Computed values

| compound | space group | system | theory | remark | result |
|---|---|---|---|---|---|
| LaZn$_4$ | Cmcm | neutral Zn vacancy (VZn) (site 3 of 3), 30 atoms/cell | DFT-r2SCAN | - | mean outward displacement of first-shell atoms from the defect site -0.020 Å; maximum change in position of a host atom 0.134 Å |
| ZrIr2In | P4/mmm | Hf substituting for Zr, 1 in 8 | DFT-HSE06 | - | density of states within about 0.4 eV of the Fermi energy 0.259 states/eV per atom |
| rhombohedral BaBiO3 | R-3 | Ga substituting for Bi (site 1 of 2), 1 in 6 | DFT-PBEsol | - | substitution energy E$_{sub}$ -1.2 eV |
| Sr$_4$Mg$_3$Al | P4/mmm | neutral Sr vacancy (VSr) (8-fold site), 32-atom cell, chemical potentials of the pure elements | DFT-HSE06 | doubtful: it includes the strain energy of another functional's geometry | ΔE$_f$ 1.3 eV |
| HfMoO4 | Cmmm | (100) surface, 10.0 Å film | r2SCAN+rVV10 | doubtful: it includes the strain energy of another functional's geometry | surface energy σ 1.5 J/m² |
| TiAu$_2$Zn$_2$ (001) surface | Cmcm | 6.5 Å slab | DFT-PBEsol | - | work function φ 4.5 eV |
| GdMn2Si2 | I4/mmm | (100) surface, 3.9 Å film | HSE03 | - | net magnetic moment μ 3.1 μB per atom |
| InAl$_3$As$_3$Sb | Cm | - | mBEEF | doubtful: it includes the strain energy of another functional's geometry | heat of formation -0.5 eV per atom |
| BiAlF6 | R-3 | Sn substituting for Bi, 1 in 4 | MACE-MPA-0 (machine-learned potential) | - | substitution energy E$_{sub}$ 0.8 eV |
| CsAuTe | - | thin film exposing the (001) face, around 14 Å in thickness | DFT-HSE06 | - | EA 2.1 eV |
| Ba$_2$HfSe$_4$ (100) surface | I4/mmm | 12.8 Å slab | DFT-PBEsol | - | EA 3.8 eV |
| CuS$_3$SnY | Ama2 | cadmium atom occupying a copper lattice site, on 1 of 6 sublattice sites | DFT-PBEsol | - | substitution energy E$_{sub}$ 1.3 eV |
| TiMo$_2$S$_3$Se$_3$ | Cm | Bi at the S position (BiS) (next to 1 Mo and 2 Ti), 1 of 9 replaced | HSE06+D3(BJ) | doubtful: it includes the strain energy of another functional's geometry | substitution energy E$_{sub}$ 2.3 eV |
| MgSO$_4$ | Pmn2$_1$ | neutral O vacancy (VO) (site 3 of 3), 24 atoms/cell | DFT-r2SCAN | - | calculated width of the largest electronic gap close to E$_F$ 5.616 eV; calculated energy gap between occupied and unoccupied states 5.616 eV |
| MnCoAlB$_2$ (010) surface | Amm2 | 5.8 Å slab | DFT-PBEsol | - | surface energy σ 3.3 J/m² |
| RbAg$_2$FeV$_2$O$_8$ | P$\bar{3}$ | neutral Rb on the Ag site (Rb$_{\mathrm{Ag}}$), 42-atom cell, chemical potentials of the pure elements | DFT-PBEsol | not the ground state | ΔE$_f$ -2.1 eV |
| CoSb2O3Br2 | - | F substituting for O (site 2 of 2) in a sheet, 1 in 12 | r2SCAN+rVV10 | not the ground state; doubtful | work function φ 3.8 eV |
| Ta3Mo3C4 | P4mm | (110) surface, 4.4 Å film | DFT-PBEsol | - | density of states within about 0.2 eV of the Fermi energy 0.384 states/eV per atom |
| InTeS (110) surface | Cmcm | 11.3 Å slab | DFT-HSE06 | - | calculated bandgap energy 0.0 eV |
| Mn5Ga6 | Immm | (001) surface, 5.9 Å film | DFT-HSE06 | - | net magnetic moment μ 1.8 μB per atom |
| RhAg$_2$F$_8$ (001) surface | C2/m | 8.7 Å slab | DFT-HSE06 | doubtful | EA 7.6 eV |
| RhAl$_3$ (11$\bar{2}$0) surface | P6$_3$/mmc | 8.5 Å slab | HISS | doubtful: it includes the strain energy of another functional's geometry | surface energy σ 1.4 J/m² |
| Pt$_2$Se$_3$Te | Pm | - | r2SCAN+D3(BJ) | - | lattice parameter a 5.187 Å; unit-cell parameter b 3.814 Å; c-axis length 6.609 Å |
| V$_2$MoMn | Fm$\bar{3}$m | - | DFT-PBEsol | - | bulk modulus K 249 GPa |
| Ba$_3$Sc$_2$NbO$_9$ | P$\bar{3}$m1 | neutral Ba vacancy (VBa) (site 2 of 2), 30 atoms/cell | BEEF-vdW | - | density of states within about 0.4 eV of the Fermi energy 0.753 states/eV per atom |
| Hf$_2$TiN (100) surface | Immm | 11.3 Å slab | TASK | - | calculated bandgap energy 0.0 eV |
| HfNbMn$_2$ (110) surface | Fm$\bar{3}$m | 4.3 Å slab | PBEsol+DMFT | - | calculated bandgap energy 0.0 eV |
| Y$_4$CoPd (001) surface | C2/c | 10.2 Å slab | DFT-HSE06 | - | density of states within about 0.2 eV of the Fermi energy 0.766 states/eV per atom |
| La4Sb3O4 | C2 | neutral La vacancy (site 3 of 3), 33-atom cell, from the pure elements | DFT-PBEsol | - | ΔE$_f$ 6.3 eV |
| WAl$_3$ | Pmm2 | Ta at the W position (TaW), 1 of 8 replaced | DFT-r2SCAN | - | lattice parameter a 2.765 Å; unit-cell parameter b 4.585 Å; c-axis length 4.828 Å; doped-site bond distance d$_{avg}$, averaged over the 12 nearest neighbours 2.805 Å; relative variation of the volume per atom 0.791 % |
| YSeO$_3$F | P2$_1$/c | Ga at the Se position (GaSe), 1 of 4 replaced | DFT-PBEsol | - | M$_{tot}$ per cell 1 Bohr magnetons; highest spin moment of any atom 0.168 Bohr magnetons |
| Rh$_4$CoNi$_5$ | C2/m | - | HSEsol | - | calculated bandgap energy 0.0 eV |